{"compound": "tetragonal MnCu4S5 (manganese copper sulfide)", "space_group": "I-4, tetragonal", "system": "(1 0 0)-oriented surface, film thickness 8.1 Å", "method": "PBEsol+DMFT", "highest long-lived on-site d-electron moment in the paramagnetic (PM) phase [μ_B]": 1.065, "instantaneous d-shell moment (maximum over sites) [μ_B]": 2.175, "mass enhancement m*/m": 1.936}